First-principles data

We ran CCSD(T)//ωB97X-D3(BJ) on the EI fragmentation In(OH)2 + e⁻ → [OH]⁺ + In(OH) + 2e⁻ (gas phase) (remark: not checked against measurements) and found that its thermochemical threshold energy at 0 K is 14.62 eV. When the AlH(NH3) + H⁻ channel of DEA to gaseous AlH2(NH3) is calculated with B2GP-PLYP-D3(BJ)//ωB97X-D3(BJ) (remark: not checked against measurements), the thermochemical threshold energy at 0 K is 1.99 eV.